Relaxed structures from a DFT study of interstitial O at the C core of the 90° Shockley partial in SiC (F-43m)

They can include metastable forms and reference structures, such as a clean host or a free molecule. Learned potentials proposed many of the starting structures, and made any amorphous part.

The defect in the perfect supercell (C288OSi288, charge -1, net moment 1 μB), relaxed in r2SCAN:
577
Lattice="16.0065 -15.0911 0 16.0065 15.0911 0 0 0 12.3218" pbc="T T T"
C 8.891 -8.176 -0.001
C 19.535 -8.17 0.011
Si 21.302 -7.519 0.009
C 16.003 -5.66 -0.001
C 21.328 -5.633 0.015
Si 17.783 -5.03 0.001
Si 23.115 -5.026 0.007
C 17.782 -3.142 0.001
C 23.116 -3.135 0.006
C 28.46 -3.136 0.003
Si 14.227 -2.517 -0.001
Si 19.561 -2.511 0.003
Si 24.896 -2.513 0.004
C 14.229 -0.631 -0.001
C 19.561 -0.624 0.002
C 24.897 -0.625 0.003
C 30.235 -0.626 0
Si 10.676 -0.011 0.003
Si 16.006 0 0
Si 21.34 0.003 0.002
Si 26.676 0 0.002
C 10.683 1.86 0.009
C 16.008 1.886 0.001
C 21.341 1.889 0.002
C 26.676 1.887 0.001
Si 12.452 2.512 0.003
Si 17.785 2.517 0.002
Si 23.119 2.516 0.001
Si 28.455 2.515 -0.001
C 7.094 4.374 0.027
C 12.474 4.398 0.012
C 17.788 4.403 0.003
C 23.12 4.402 0.001
Si 14.237 5.028 0.008
Si 19.564 5.031 0.002
Si 24.898 5.03 0
C 14.237 6.917 0.008
C 19.565 6.917 0.002
Si 16.01 7.546 0.004
Si 21.342 7.546 0
Si 10.686 7.569 0.034
C 16.009 9.433 0.003
C 21.342 9.431 0
C 10.684 9.453 0.008
Si 12.454 10.069 0.005
Si 17.786 10.062 0.001
C 17.785 11.947 0
Si 14.229 12.579 0.002
C 8.944 7.006 0.108
Si 15.117 -12.576 1.538
C 15.113 -10.69 1.538
C 20.447 -10.684 1.535
Si 11.558 -10.062 1.539
Si 16.894 -10.061 1.535
C 11.557 -8.177 1.538
C 16.883 -8.174 1.542
C 22.227 -8.16 1.54
Si 8.003 -7.546 1.539
Si 13.336 -7.548 1.538
Si 18.661 -7.545 1.543
C 8.003 -5.661 1.539
C 13.337 -5.662 1.538
C 18.667 -5.655 1.543
Si 9.782 -5.033 1.538
Si 15.115 -5.032 1.539
Si 20.446 -5.018 1.548
Si 25.785 -5.026 1.546
C 4.447 -3.144 1.539
C 9.783 -3.149 1.537
C 15.116 -3.145 1.539
C 20.446 -3.132 1.547
C 25.787 -3.137 1.546
Si 6.226 -2.513 1.537
Si 11.562 -2.521 1.54
Si 16.894 -2.515 1.54
Si 22.227 -2.51 1.545
Si 27.566 -2.513 1.543
C 0.89 -0.628 1.539
C 6.226 -0.629 1.535
C 11.565 -0.64 1.542
C 16.895 -0.628 1.541
C 22.228 -0.623 1.544
C 27.566 -0.626 1.542
Si 2.669 0.003 1.536
Si 8.007 0.001 1.534
Si 13.34 -0.003 1.54
Si 18.673 0.002 1.542
Si 24.008 0.002 1.543
Si 29.345 0 1.54
C 2.668 1.888 1.535
C 8.009 1.882 1.532
C 13.345 1.882 1.543
C 18.674 1.889 1.542
C 24.008 1.888 1.542
C 29.344 1.886 1.54
Si 4.45 2.521 1.53
Si 9.785 2.527 1.531
Si 15.119 2.515 1.543
Si 20.452 2.517 1.542
Si 25.787 2.515 1.541
C 9.784 4.409 1.525
C 15.127 4.401 1.547
C 20.454 4.403 1.542
C 25.786 4.401 1.54
Si 6.223 5.039 1.534
Si 11.558 5.029 1.539
Si 16.9 5.031 1.544
Si 22.231 5.031 1.541
C 16.9 6.918 1.544
C 22.231 6.917 1.54
Si 18.676 7.547 1.542
C 13.343 9.434 1.545
C 18.676 9.433 1.541
Si 15.118 10.062 1.543
Si 20.453 10.062 1.54
C 15.119 11.949 1.542
Si 16.896 12.578 1.54
Si 24.018 -7.52 1.578
C 24.001 -5.634 1.559
C 11.581 6.919 1.558
Si 13.347 7.544 1.551
C 16.005 -13.205 3.078
Si 17.785 -12.574 3.075
C 12.446 -10.691 3.079
C 17.78 -10.688 3.076
Si 14.225 -10.062 3.077
Si 19.561 -10.058 3.073
C 8.891 -8.176 3.079
C 14.221 -8.176 3.079
C 19.556 -8.171 3.08
Si 10.669 -7.548 3.079
Si 15.999 -7.546 3.079
Si 21.338 -7.542 3.079
C 10.67 -5.663 3.078
C 16.001 -5.659 3.08
C 21.335 -5.651 3.086
Si 7.114 -5.03 3.079
Si 12.449 -5.034 3.079
Si 17.78 -5.029 3.081
Si 23.113 -5.019 3.09
C 12.451 -3.15 3.079
C 7.115 -3.145 3.078
C 17.781 -3.141 3.082
C 23.115 -3.133 3.089
C 28.455 -3.144 3.083
Si 3.558 -2.513 3.079
Si 8.894 -2.516 3.076
Si 14.228 -2.517 3.079
Si 19.559 -2.509 3.084
Si 24.896 -2.513 3.085
C 3.558 -0.628 3.077
C 8.895 -0.633 3.075
C 14.23 -0.632 3.08
C 19.561 -0.623 3.083
C 24.897 -0.626 3.084
C 30.234 -0.629 3.081
Si 0 0.001 3.079
Si 5.338 0.004 3.075
Si 10.673 0 3.076
Si 16.006 0 3.081
Si 21.339 0.003 3.083
Si 26.675 0 3.082
C 5.337 1.888 3.073
C 10.674 1.884 3.076
C 16.01 1.886 3.082
C 21.341 1.89 3.083
C 26.675 1.886 3.081
Si 7.118 2.52 3.068
Si 12.45 2.515 3.08
Si 17.785 2.517 3.082
Si 23.119 2.516 3.082
Si 28.454 2.514 3.08
C 7.115 4.405 3.071
C 12.455 4.4 3.083
C 17.79 4.403 3.083
C 23.12 4.402 3.081
Si 8.899 5.03 3.066
Si 14.23 5.029 3.084
Si 19.565 5.032 3.083
Si 24.898 5.03 3.08
C 8.892 6.919 3.108
C 14.237 6.917 3.089
C 19.566 6.918 3.082
Si 10.671 7.542 3.089
Si 16.01 7.545 3.085
Si 21.343 7.546 3.081
C 10.67 9.433 3.087
C 16.009 9.433 3.084
C 21.343 9.432 3.08
Si 12.448 10.059 3.084
Si 17.786 10.062 3.082
C 17.786 11.948 3.08
Si 14.227 12.575 3.082
Si 15.115 -12.577 4.618
C 15.111 -10.691 4.617
C 20.448 -10.688 4.612
Si 11.558 -10.063 4.619
Si 16.89 -10.061 4.615
C 11.556 -8.177 4.619
C 16.888 -8.174 4.618
C 22.223 -8.171 4.622
Si 8.003 -7.546 4.62
Si 13.334 -7.548 4.619
Si 18.668 -7.544 4.618
C 8.003 -5.661 4.619
C 13.336 -5.663 4.619
C 18.667 -5.656 4.621
C 24.004 -5.656 4.629
Si 9.782 -5.033 4.618
Si 15.114 -5.032 4.619
Si 20.447 -5.028 4.623
Si 25.784 -5.033 4.627
C 4.447 -3.144 4.619
C 9.783 -3.15 4.616
C 15.116 -3.146 4.62
C 20.447 -3.139 4.624
C 25.785 -3.144 4.625
Si 6.226 -2.514 4.617
Si 11.561 -2.519 4.617
Si 16.893 -2.514 4.621
Si 22.226 -2.51 4.626
Si 27.564 -2.517 4.623
C 0.888 -0.629 4.619
C 6.225 -0.63 4.616
C 11.563 -0.634 4.616
C 16.895 -0.628 4.621
C 22.227 -0.623 4.625
C 27.564 -0.63 4.622
Si 2.668 0.001 4.618
Si 8.006 0 4.614
Si 13.34 -0.002 4.619
Si 18.672 0.004 4.622
Si 24.007 0.001 4.624
Si 29.343 -0.002 4.621
C 2.666 1.887 4.616
C 8.005 1.883 4.61
C 13.342 1.883 4.619
C 18.675 1.889 4.622
C 24.008 1.888 4.622
C 29.342 1.885 4.62
Si 4.447 2.518 4.614
Si 9.785 2.515 4.615
Si 15.118 2.514 4.621
Si 20.452 2.517 4.623
Si 25.786 2.514 4.621
C 9.783 4.4 4.616
C 15.122 4.4 4.623
C 20.454 4.403 4.622
C 25.786 4.401 4.62
Si 6.226 5.031 4.606
Si 11.56 5.026 4.622
Si 16.898 5.03 4.623
Si 22.232 5.031 4.621
C 11.562 6.915 4.631
C 16.901 6.917 4.624
C 22.232 6.917 4.621
Si 7.998 7.543 4.63
Si 13.338 7.543 4.627
Si 18.676 7.546 4.623
C 13.338 9.431 4.625
C 18.676 9.432 4.622
Si 15.116 10.06 4.623
Si 20.453 10.062 4.62
C 15.116 11.947 4.622
Si 16.895 12.576 4.62
C 7.111 4.398 6.134
C 16.002 -13.207 6.158
Si 17.782 -12.576 6.157
C 12.446 -10.692 6.159
C 17.774 -10.69 6.153
Si 14.225 -10.063 6.158
Si 19.552 -10.062 6.152
C 8.891 -8.176 6.16
C 14.221 -8.177 6.158
C 19.551 -8.174 6.156
Si 10.669 -7.548 6.159
Si 16 -7.547 6.157
Si 21.331 -7.548 6.162
C 10.67 -5.663 6.159
C 16.001 -5.66 6.159
C 21.333 -5.656 6.162
Si 7.114 -5.031 6.159
Si 12.449 -5.034 6.158
Si 17.78 -5.029 6.16
Si 23.112 -5.027 6.164
C 12.45 -3.15 6.157
C 7.114 -3.148 6.157
C 17.781 -3.142 6.161
C 23.115 -3.139 6.165
C 28.454 -3.146 6.164
Si 3.557 -2.515 6.159
Si 8.894 -2.52 6.155
Si 14.227 -2.517 6.159
Si 19.559 -2.51 6.162
Si 24.895 -2.517 6.166
C 3.556 -0.63 6.158
C 8.896 -0.64 6.151
C 14.23 -0.632 6.159
C 19.56 -0.624 6.162
C 24.896 -0.629 6.164
C 30.232 -0.631 6.161
Si -0.002 -0.001 6.16
Si 5.336 0 6.157
Si 10.673 -0.005 6.155
Si 16.006 0 6.161
Si 21.339 0.003 6.164
Si 26.675 -0.002 6.163
C 5.334 1.885 6.155
C 10.675 1.878 6.154
C 16.009 1.885 6.161
C 21.341 1.89 6.163
C 26.675 1.885 6.161
Si 7.117 2.512 6.151
Si 12.45 2.512 6.159
Si 17.785 2.516 6.162
Si 23.119 2.516 6.162
Si 28.454 2.513 6.16
C 12.454 4.398 6.161
C 17.789 4.402 6.162
C 23.12 4.402 6.162
Si 8.893 5.02 6.163
Si 14.229 5.027 6.162
Si 19.565 5.031 6.162
Si 24.898 5.03 6.161
C 8.887 6.912 6.165
C 14.233 6.915 6.165
C 19.565 6.917 6.162
Si 10.667 7.54 6.172
Si 16.008 7.545 6.164
Si 21.343 7.546 6.161
C 10.668 9.429 6.168
C 16.007 9.431 6.163
C 21.342 9.431 6.16
Si 12.446 10.057 6.166
Si 17.785 10.061 6.162
C 17.784 11.947 6.161
Si 14.225 12.574 6.162
Si 15.115 -12.577 7.699
C 15.111 -10.691 7.698
C 20.429 -10.692 7.684
Si 11.558 -10.063 7.7
Si 16.892 -10.062 7.697
C 11.557 -8.177 7.699
C 16.883 -8.175 7.695
C 22.21 -8.181 7.705
Si 8.002 -7.547 7.7
Si 13.336 -7.548 7.699
Si 18.661 -7.546 7.696
Si 23.978 -7.542 7.682
C 8.003 -5.662 7.699
C 13.336 -5.662 7.699
C 18.666 -5.656 7.698
C 23.999 -5.653 7.705
Si 9.781 -5.033 7.699
Si 15.115 -5.032 7.7
Si 20.445 -5.02 7.699
Si 25.783 -5.037 7.71
C 9.782 -3.15 7.697
C 4.445 -3.147 7.699
C 15.116 -3.146 7.7
C 20.446 -3.134 7.7
C 25.785 -3.146 7.706
Si 6.224 -2.518 7.698
Si 11.562 -2.521 7.696
Si 16.894 -2.515 7.702
Si 22.227 -2.512 7.706
Si 27.563 -2.518 7.705
C 0.886 -0.631 7.699
C 6.224 -0.636 7.696
C 11.565 -0.641 7.693
C 16.895 -0.628 7.702
C 22.228 -0.625 7.704
C 27.564 -0.63 7.703
Si 2.665 -0.001 7.699
Si 8.008 -0.012 7.69
Si 13.339 -0.004 7.698
Si 18.672 0.002 7.703
Si 24.007 0 7.704
Si 29.343 -0.002 7.702
C 2.661 1.883 7.696
C 8.009 1.861 7.681
C 13.344 1.881 7.697
C 18.674 1.889 7.703
C 24.008 1.887 7.702
C 29.342 1.885 7.7
Si 4.442 2.513 7.696
Si 9.783 2.508 7.697
Si 15.119 2.514 7.7
Si 20.452 2.517 7.703
Si 25.787 2.514 7.702
C 9.784 4.391 7.698
C 15.127 4.4 7.699
C 20.454 4.403 7.703
C 25.786 4.401 7.701
Si 6.207 5.005 7.67
Si 11.557 5.019 7.705
Si 16.899 5.03 7.701
Si 22.231 5.031 7.702
C 11.57 6.911 7.706
C 16.899 6.917 7.704
C 22.231 6.916 7.701
Si 13.344 7.542 7.706
Si 18.675 7.546 7.702
C 13.339 9.43 7.706
C 18.675 9.431 7.702
Si 15.116 10.059 7.704
Si 20.452 10.06 7.7
C 15.116 11.946 7.702
Si 16.894 12.575 7.701
C 7.058 4.309 9.136
C 16.003 -13.206 9.239
Si 17.784 -12.575 9.239
C 12.446 -10.691 9.24
C 17.778 -10.69 9.236
Si 14.226 -10.062 9.239
Si 19.565 -10.061 9.239
C 8.891 -8.176 9.241
C 14.223 -8.176 9.239
C 19.537 -8.171 9.229
Si 10.67 -7.548 9.24
Si 16.002 -7.547 9.239
Si 21.305 -7.521 9.243
C 10.67 -5.663 9.239
C 16.003 -5.66 9.24
C 21.328 -5.636 9.233
Si 7.114 -5.032 9.24
Si 12.449 -5.033 9.239
Si 17.783 -5.03 9.241
C 7.114 -3.149 9.238
C 12.45 -3.149 9.239
C 17.782 -3.143 9.242
C 23.116 -3.138 9.245
C 28.456 -3.142 9.245
Si 3.554 -2.519 9.24
Si 8.893 -2.52 9.238
Si 14.227 -2.517 9.24
Si 19.56 -2.512 9.243
Si 24.895 -2.516 9.247
C 3.55 -0.638 9.238
C 8.895 -0.639 9.235
C 14.228 -0.631 9.24
C 19.561 -0.625 9.243
C 24.897 -0.627 9.244
C 30.233 -0.629 9.242
Si -0.001 0 9.24
Si 5.328 -0.01 9.237
Si 10.675 -0.013 9.232
Si 16.005 0 9.242
Si 21.34 0.002 9.244
Si 26.675 -0.001 9.243
C 5.319 1.862 9.234
C 10.682 1.86 9.226
C 16.008 1.886 9.242
C 21.341 1.889 9.243
C 26.675 1.886 9.242
Si 7.098 2.481 9.21
Si 12.452 2.51 9.237
Si 17.784 2.516 9.243
Si 23.119 2.516 9.243
Si 28.454 2.514 9.241
C 12.474 4.396 9.232
C 17.788 4.402 9.243
C 23.12 4.402 9.242
Si 14.238 5.027 9.238
Si 19.564 5.031 9.243
Si 24.898 5.03 9.241
C 14.233 6.916 9.247
C 19.565 6.917 9.243
C 8.941 6.986 9.162
Si 16.008 7.545 9.245
Si 21.342 7.545 9.242
C 16.008 9.431 9.243
C 21.342 9.431 9.241
Si 12.452 10.062 9.248
Si 17.784 10.06 9.242
C 17.783 11.944 9.241
Si 14.227 12.576 9.243
Si 23.114 -5.031 9.255
Si 8.866 4.984 9.287
Si 10.706 7.549 9.258
C 10.675 9.437 9.251
Si 6.287 5.079 10.736
O 8.059 5.737 10.687
Si 15.116 -12.576 10.78
C 15.113 -10.691 10.779
C 20.46 -10.681 10.77
Si 11.559 -10.062 10.78
Si 16.895 -10.062 10.778
C 11.557 -8.177 10.78
C 16.886 -8.175 10.78
C 22.11 -8.085 10.789
Si 8.002 -7.546 10.781
Si 13.336 -7.548 10.78
Si 18.667 -7.547 10.781
C 8.003 -5.662 10.78
C 13.337 -5.662 10.78
C 18.669 -5.657 10.782
C 24.004 -5.651 10.792
Si 9.781 -5.033 10.78
Si 15.116 -5.032 10.78
Si 20.449 -5.024 10.784
Si 25.78 -5.032 10.793
C 4.446 -3.146 10.78
C 9.782 -3.15 10.779
C 15.116 -3.145 10.78
C 20.448 -3.136 10.784
C 25.788 -3.14 10.786
Si 6.225 -2.517 10.779
Si 11.561 -2.52 10.779
Si 16.894 -2.515 10.782
Si 22.229 -2.512 10.786
Si 27.564 -2.514 10.786
C 0.888 -0.629 10.78
C 6.225 -0.635 10.777
C 11.562 -0.638 10.779
C 16.895 -0.628 10.782
C 22.229 -0.624 10.784
C 27.566 -0.627 10.783
Si 2.668 0.002 10.778
Si 8.005 -0.002 10.775
Si 13.338 -0.002 10.78
Si 18.672 0.002 10.783
Si 24.008 0.001 10.784
Si 29.344 0 10.782
C 2.666 1.886 10.777
C 8.01 1.878 10.767
C 13.341 1.883 10.781
C 18.674 1.889 10.783
C 24.008 1.888 10.783
C 29.343 1.886 10.781
Si 4.45 2.528 10.772
Si 9.814 2.48 10.779
Si 15.117 2.515 10.783
Si 20.452 2.517 10.783
Si 25.787 2.515 10.782
C 9.899 4.308 10.776
C 15.124 4.401 10.784
C 20.453 4.403 10.783
C 25.787 4.401 10.781
Si 11.594 5.003 10.783
Si 16.898 5.03 10.784
Si 22.231 5.031 10.782
C 11.568 6.908 10.802
C 16.899 6.917 10.784
C 22.231 6.916 10.782
Si 7.971 7.51 10.836
Si 13.342 7.542 10.791
Si 18.675 7.546 10.783
C 13.343 9.432 10.787
C 18.675 9.432 10.782
Si 15.118 10.06 10.785
Si 20.453 10.06 10.781
C 15.118 11.948 10.783
Si 16.895 12.576 10.781
Si 8.898 5.078 12.244
C 16.005 -13.204 12.32
Si 17.786 -12.573 12.316
C 12.447 -10.691 12.32
C 17.782 -10.688 12.318
Si 14.226 -10.062 12.319
Si 19.57 -10.058 12.306
C 14.223 -8.176 12.32
Si 10.67 -7.547 12.32
Si 16.002 -7.547 12.32
C 10.67 -5.663 12.32
Si 7.114 -5.031 12.32
Si 12.449 -5.033 12.32
C 7.114 -3.147 12.319
C 12.45 -3.149 12.32
Si 3.557 -2.514 12.32
Si 8.893 -2.518 12.319
C 3.556 -0.63 12.318
C 8.895 -0.636 12.317
Si 0.001 0.002 12.32
Si 5.336 0.002 12.315
C 5.335 1.883 12.313
Si 7.119 2.511 12.31
